Cu2 Ge1 Si1 Sr2 [No. 25] by DFT (PBEsol) => calculated band gap 0.00 eV
MgZnO2 [Pm] by HSE06@PBE => calculated band gap 3.44 eV [measured: Mg0.5Zn0.5O (alloy): band gap = 4.5 eV (film, metastable solid solution)]